DFT results

| Formula | Space group | Theory | ΔEf [eV per atom] |
|---|---|---|---|
| La4Ni8AgPtSb6 | I-42m, no. 121 | r2SCAN | -0.71 |